Computed values

1. Mo3WSe6S2 (space group Cm): GFN1-xTB (tight binding) (remark: doubtful: it includes the strain energy of another functional's geometry) mixing enthalpy with respect to Imm2 Mo₃WS₈ and Imm2 Mo₃WSe₈ -12.56 meV per atom